First-principles data

formula	space group	theory	permittivity at 633 nm (ε1)	permittivity at 633 nm (ε2)
La2Pd4AuSb3	P-4m2	DFT-r2SCAN	3.3	15
PdTa2Ti	P4mm, no. 99	DFT-r2SCAN	-6.2	24